Calculated properties

O vacancy with added H near the interface of nitrided SiO2 on the polar faces of 4H-SiC, 0.6 Å into the amorphous SiO2 from interface 2, the C face, (000-1), of 4H-SiC against nitrided SiO2 | r²SCAN (remark: one site in one model; shallow levels aren't counted; the passivant doesn't stay bonded at the defect; its depth differs with its charge) | stable charge state at the VBM of 4H-SiC: 1 e | stable charge state at the CBM of 4H-SiC: -1 e